Simulation summary

SnSi2Ge3 (space group P6_3mc, no. 186), neutral silicon antisite on the germanium site (next to 3 Si and 1 Sn), 36-atom cell, μi = μi(pure element)
functional: rVV10
formation energy: 0.12 eV

La6Sb2AsTe3 (space group P-1, no. 2), neutral tellurium antisite on the antimony site, 36-atom cell, μi = μi(pure element)
functional: HSE06
remark: doubtful: it includes the strain energy of another functional's geometry
formation energy: -0.50 eV

TiGa6 (space group P63/mmc), neutral Ti-on-Ga antisite (site 1 of 2), 28-atom cell, Ga-rich
functional: r²SCAN
formation energy: 1.33 eV

Y2PdAg (space group P4/mmm, no. 123), neutral carbon interstitial, 32-atom cell, μi = μi(pure element)
functional: PBEsol
formation energy: 0.24 eV

Ga3Al4As7 (space group Cm), neutral As vacancy (site 6 of 7), 28-atom cell, from the pure elements
functional: PBEsol+D3(BJ)
remark: doubtful: it includes the strain energy of another functional's geometry
formation energy: 3.73 eV

Al5As3Se3 (space group Pm), neutral Se vacancy (2-fold site), 33-atom cell, from the pure elements
functional: PBEsol
formation energy: 2.25 eV

ordered AlP0.75As0.25 (space group Amm2, no. 38), neutral phosphorus self-interstitial, 32-atom cell, μi = μi(pure element)
functional: r2SCAN+D4
remark: doubtful: it includes the strain energy of another functional's geometry
formation energy: 3.60 eV

ZnMnSiO5 (space group P-1, no. 2), neutral oxygen monovacancy (site 5 of 5), 32-atom cell, μi = μi(pure element)
functional: r2SCAN+rVV10
remark: not the ground state
formation energy: 3.10 eV